DFT results

- monoclinic HfV$_4$O$_6$ in C2/m: PBEsol+DMFT at 600 K DMFT magnetic-ion character of the band-edge states (lesser of the two edge values, 0 if there is no gap or a broad band defines it) 70 %
- Fe2MoO6 in Pbcn: DFT (r2SCAN) maximum on-site magnetic moment 3.60 μB, magnetisation μ$_{0M}$ 0.00 T, magnetic energy difference ΔE = E$_{other}$ − E$_{FM}$ (lowest-energy other order) -337 meV per magnetic atom
- YMn2Ga2 in I4/mmm: DFT (r2SCAN) B$_0$ 79 GPa
- Cs4HgP2 in R-3m: r²SCAN+rVV10 calculated energy gap 1.0 eV
- cubic ScMo in Pm-3m: DFT (r2SCAN) cell volume per atom 19 Å^3/atom
- monoclinic Ni$_3$RuSb$_3$ in P2$_1$: r²SCAN+rVV10 cell volume per atom 16 Å^3/atom
- Mn2Fe3Co7Ga2 in R-3m: DFT (r2SCAN) formation energy -0.2 eV atom⁻¹
- AlHfO2(BO3) in C2/c: DFT (r2SCAN) cell volume per atom 10 Å^3/atom
- Mn4ZnGa in P3m1, (01-12) surface: DFT (r2SCAN) surface energy γ 1.4 J m⁻²
- monoclinic Mg$_2$Sc$_2$Te$_5$ in Cm: r²SCAN+rVV10 D$_{calc}$ 4.91 g/cm^3, formation energy with respect to competing phases 20 meV per atom, cohesive energy per atom 3.97 eV atom⁻¹
- tetragonal TiMnH in P4/nmm: DFT (r2SCAN) maximum on-site magnetic moment 3.43 μB, magnetisation μ$_{0M}$ 0.00 T, absolute value of the spin polarization at E$_F$ 0.00 %, magnetic energy difference ΔE = E$_{other}$ − E$_{FM}$ (lowest-energy other order) -85.6 meV per magnetic atom
- hexagonal Sc$_2$MnCo$_3$ in P6$_3$/mmc, (10-10)-oriented surface: r²SCAN+rVV10 workfunction 3.4 eV
- NiPd4Cu3 in Im-3m: DFT (r2SCAN) maximum on-site magnetic moment 1.23 μB, magnetisation μ$_{0M}$ 0.00 T, absolute value of the spin polarization at E$_F$ 0.00 %, magnetic energy difference ΔE = E$_{other}$ − E$_{FM}$ (lowest-energy other order) -62 meV per magnetic atom
- rhombohedral Co$_3$NiAlSi$_3$ in R3, (11-23)-oriented surface, no spin: DFT (r2SCAN) surface energy γ 2.1 J m⁻²
- tetragonal Y$_2$ScNi$_2$Bi$_5$ in I-4m2: r²SCAN+rVV10 formation energy -0.6 eV atom⁻¹
- Co3Au in Pbcm: DFT (r2SCAN) cell volume per atom 12 Å^3/atom
- orthorhombic Be$_9$BO$_9$N in Pmm2, (152)-oriented surface: DFT (r2SCAN) surface energy γ 1.7 J m⁻²
- BiGa3O6 in Cmc21: r²SCAN+rVV10 calculated energy gap 3.1 eV
- Tutton's salt Rb$_2$Ni(SO$_4$)$_2$·6H$_2$O: DFT (r2SCAN) G 11 GPa, E-modulus 28 GPa
- orthorhombic LuMgCo$_2$ in Pmma: DFT (r2SCAN) formation energy -0.1 eV atom⁻¹
- trigonal Li$_5$GaS$_4$ in P3$_1$21: r²SCANh formation energy -1.4 eV atom⁻¹
- MgBeS2 in I-42d: r²SCANh magnetic moment per atom 0.0 μ_B/atom
- BaPbCr2O5 in P-1: r²SCAN+U formation energy -2.3 eV atom⁻¹
- trigonal Ta$_3$VMn$_8$ in P3m1: DFT (r2SCAN) cell volume per atom 14 Å^3/atom
- orthorhombic Be$_4$SiN$_4$ in Pmma: diffusion Monte Carlo on cohesion (with LDA's fixed nodes, against r²SCAN) DMC correction to the cohesive energy -0.17 eV atom⁻¹
- monoclinic Nb$_5$O$_6$ in C2/m: DFT (r2SCAN) cell volume per atom 12 Å^3/atom
- trigonal Al$_2$GeSiTe$_6$ in P-31m: r²SCAN+rVV10 D$_{calc}$ 5.54 g/cm^3, formation energy with respect to competing phases 119 meV per atom, cohesive energy per atom 3.33 eV atom⁻¹, DOS at E$_F$ 0.11 per eV per atom
- orthorhombic Mn$_3$CoGa$_2$ in Cmmm: DFT (r2SCAN) maximum on-site magnetic moment 3.58 μB, magnetisation μ$_{0M}$ 1.76 T, absolute value of the spin polarization at E$_F$ 8 %, magnetic energy difference ΔE = E$_{other}$ − E$_{FM}$ (lowest-energy other order) 43 meV per magnetic atom
- monoclinic Mo$_6$AgC in Cm: DFT (r2SCAN) formation energy 0.0 eV atom⁻¹
- CoCr4Te8 in P-3m1: r²SCANh calculated energy gap 0.0 eV
- tetragonal ZrCoRh$_2$ in P4/mmm: DFT (r2SCAN) magnetic moment per atom 0.6 μ_B/atom
- tetragonal Mn$_2$Pd$_2$ZnGa in P4/mmm: DFT (r2SCAN) maximum on-site magnetic moment 3.95 μB, magnetisation μ$_{0M}$ 0.00 T, absolute value of the spin polarization at E$_F$ 0.00 %, magnetic energy difference ΔE = E$_{other}$ − E$_{FM}$ (lowest-energy other order) -51 meV per magnetic atom